Simulation summary

Q: What does optB88-vdW on rev-vdW-DF2 geometries give for an ordered monolayer of the phosphonic acid C8H19O3P (R-PO(OH)2 → RPO3H* + ½ H2, R = octyl) on bare Cu(100) surface (surface density 4.51 molecules per nm², 2 in each cell) (remark: not checked against measurements)?
A: The average reaction energy per adsorbate (uncoated surface and gas as reference, negative = favourable) is -2.75 eV.

Task: estimate the DFT-HSE06 result for Au on the Si site in beta-silicon nitride (charge 0, spin 1/2, about C1 symmetry, nucleus: Si with 4 N at 1.69 to 1.74 Å, 1.69 Å from the atom with the most spin, the lower in isotropic coupling's size of 2 such) (remark: the ground state is unsure; the isotropic part lacks core polarization).
Answer: smallest-magnitude principal value of the ²⁹Si hyperfine tensor 8.47 MHz, intermediate-magnitude principal value of the ²⁹Si hyperfine tensor 12.9 MHz and ²⁹Si A-tensor eigenvalue of greatest magnitude 13.4 MHz

Task: estimate the RPBE//rev-vdW-DF2 result for the reaction Al(CH3)3I* → Al(CH3)2I* + CH3* on Al-terminated Al3Ti(110) (remark: this method puts whole depositions too far uphill; an adsorbate has partly split).
Answer: surface reaction energy ΔE, each adsorbate in its own cell -0.20 eV

Task: estimate the rev-vdW-DF2//r²SCAN+rVV10 result for the etch step (*Si)GeHF2 + HF(g) + H2O(g) → *SiH + GeHF3(g) + H2O(g) (HF breaking the last Ge-Si back bond, with H2O as the proton's relay) on H-terminated Si(111) (one H per surface Si atom) (lateral cell size: 1.15 nm²) (remark: not checked against measurements).
Answer: coadsorption energy E_coads of both reactant molecules (negative = bound) -0.87 eV, ΔE (separated reactants → separated products) 0.02 eV, energy of the adsorbed products relative to the separated reactants -0.33 eV and combined desorption energy of the two volatile products 0.34 eV

Task: estimate the B2GP-PLYP-D3(BJ)//ωB97X-D3(BJ) result for the gas-phase dissociative electron attachment e⁻ + ZrCl2(OtBu) → ZrCl(OtBu)⁻ + Cl (remark: not checked against measurements).
Answer: minimum energy thermochemically required for the reaction at 0 K 4.37 eV

Q: What does HSE06//r²SCAN+rVV10 give for the reaction O(surface) + 1/2 S2(g) → S(surface) + 1/2 O2(g) on S-substituted monoclinic HfO2(-111) (6.9 O/nm² replaced, initially bare surface) (in-plane supercell area: 1.31 nm2) (remark: not checked against measurements; a rebuilt layer, which a real surface needn't reach)?
A: The mean ΔE_rxn from zero up to this coverage is 1.90 eV.

Q: What does rev-vdW-DF2 give for W_i within the layer of freestanding monolayer WS2 (2H phase) under a biaxial tensile strain of 2%?
A: The favoured charge state q for EF in the middle of the gap is 0.00 e.

Task: estimate the HSE06-D3(BJ)//r²SCAN+rVV10 result for the reaction [C2H2O2]H* + RuO4 → [C2H2O2]ORuO2(OH)* at a full inhibitor layer of acetic acid (bound by AcOH + OH* → C2H3O2* + H2O; 3.4 per nm²), less one molecule per cell, on a-SiO2 (4.1 OH/nm²) (1.45 nm² periodic slab model) (remark: not checked against measurements; its electronic state is in doubt; one patch of a glass that a learned potential made; the slab has a lower form).
Answer: ΔETS (vs. separated reactants) 0.82 eV and activation barrier from the adsorbed state 1.36 eV

Task: estimate the DFT-r2SCAN result for a Ga atom (bonded to 5 O; 3.45 Å from the defect) at an O vacancy (charge 0; the missing O was bonded to 1 In and 2 Ga; nearest metals Ga at 1.4 Å, In at 1.7 Å, Ga at 2.9 Å, Zn at 3.3 Å and Ga at 3.4 Å) in amorphous In-Ga-Zn oxide (In:Ga:Zn = 1:2:1) (remark: such values missed their lab check; a learned potential made the glass).
Answer: quadrupole interaction constant C_Q of the ⁷¹Ga nucleus 9.0 MHz and asymmetry parameter η of the electric field gradient tensor 0.77

Task: estimate the transition-state theory on optB88-vdW//r²SCAN+rVV10 result for WF6 adsorbed on clean Ru(0001) surface (in-plane cell area 1.01 nm², pressure of the gas 10 Pa) (remark: not checked against measurements).
Answer: log₁₀ of the equilibrium fractional surface coverage of the undissociated molecule at 250 °C, reactions excluded -6.6

Q: What does DFT-PBEsol give for an anatase-type TiO2–SiO2 superlattice with (001) stacking (2 cation planes alternating with 2, at zero stress, P21/m space group, undistorted anatase axes ordered a ≤ b) (remark: not checked against measurements)?
A: The lattice parameter a is 3.535 angstrom, the lattice parameter b is 3.597 angstrom, the cell parameter along the c axis is 9.344 angstrom, the formula unit volume Vfu is 29.62 Å³ and the maximum angular distortion of the unit cell from 90° is 4.2 °.

Task: estimate the DFT-PBEsol result for vanadium on a lattice site in gold (Au) in Fm-3m, #225 (remark: this method missed its lab check).
Answer: relaxation volume -2.1 Å³, dE_f/dε for biaxial strain in the (111) plane, tension positive 14 meV/% and slope of defect formation energy vs. axial tensile strain, uniaxial stress in the [100] direction 2 meV/%